Calculated properties

At the MACE-MPA-0 (machine-learned potential) level, CaFeNP (space group P4/nmm, #129) shows a formation energy from the elements of -1.0 eV per atom.

According to r2SCAN+D3(BJ)-ATM, Hf3S2SeTe3 (space group Cm) has a formation energy from the elements of -1.4 eV per atom.

At the PBEsol+D3(BJ) level, As2K2Si (space group Ibam, #72) shows a formation energy from the elements of -0.5 eV per atom.

At the DFT (r2SCAN) level, Al4AsGaP2Sb2 (space group C2, #5) shows a formation energy from the elements of -0.4 eV per atom.